DFT results

r2SCAN+rVV10 gives a polar Pca2_1 Hf₀.₅Zr₀.₅O₂(001) slab between the Ti faces of two TiN(111) electrodes shorted together (8 cation planes thick, ordered alloy, rock-salt TiN strained to fit the film, abrupt single-domain model, polarization counted from cubic fluorite, with 1 O added for each outermost cation at its top interface, polarized away from the top interface, at the interface that the polarization points toward) (remark: not checked against measurements; the film became distorted at an interface; the film reconstructed here) a number of contacts per unit area between film O and electrode Ti atoms of 22.7 per nm², a minimum d(O–Ti) across the interface (film O, electrode Ti) of 2.08 Å, an avg. contact length, film O to electrode Ti of 2.18 Å, a number of contacts per unit area between film Hf and electrode Ti atoms of 12.6 per nm², a minimum d(Hf–Ti) across the interface (film Hf, electrode Ti) of 2.87 Å and an avg. contact length, film Hf to electrode Ti of 3.27 Å.